Simulation summary

Compound, System, Functional, Remark, Result
M-phase (P21/c) HfO2 (001) film with 6 layers of metal ions and vacuum on both sides, with 1 HF taken up on each face per 26 Å² cell, r2SCAN+rVV10, not checked against measurements, "specific surface energy (mean of both faces, relative to the crystal and free HF at 0 K) 0.35 J m-2; E_form from bulk monoclinic P21/c and free molecular HF at 0 K 97.5 meV per cation; total-energy change on adsorption per HF added to the pristine slab (negative if stabilizing) -2.761 eV"
a free-standing (010) film of 4 cation layers cut from polar orthorhombic (Pca21) Hf0.5Zr0.5O2, "polar axis c, Hf and Zr in alternate planes, with 2 × (O replaced by 2 F) on each face per 27 Å² cell", r2SCAN on r2SCAN+rVV10 geometries, not checked against measurements; it may have no barrier to the lower form; only metastable, "specific surface energy (mean of both faces, relative to the crystal and free HF and H2O at 0 K) -1.04 J m-2; E_rel w.r.t. bulk monoclinic P21/c, HF(g) and H2O(g) at 0 K -375.1 meV per cation; substitution energy per O replaced with 2 F, relative to the clean slab, with HF as reactant and H2O as by-product (negative if exothermic) -2.471 eV; magnitude of the vacuum-level step across the film 2.10 eV"
unsupported 5-cation-layer ZrO2 (201) slab cleaved from the antipolar Pbca phase, "indexed on a 10.1 × 5.3 × 5.1 Å cell, bare", PBEsol on r2SCAN+rVV10 geometries, not checked against measurements; it may have no barrier to the lower form; only metastable, specific surface energy (mean of both faces) 1.45 J m-2; excess energy over the monoclinic bulk crystal (space group P21/c) 720.9 meV per cation; magnitude of the vacuum-level step across the film 0.23 eV